| Compound | Symmetry | Theory | Mean atomic volume [Å³ per atom] |
|---|---|---|---|
| Ba2Co2O5 | Pmn21 | r²SCAN+U | 15.8 |
| FrCsTe | P6̄2m, #189 | r²SCAN+rVV10 | 53.0 |
| Ra₂MnSiO₆ | P2₁, #4 | r²SCAN+U | 15.5 |
| GdAu₄In₃ | Im3̄m, #229 | DFT-PBE | 22.0 |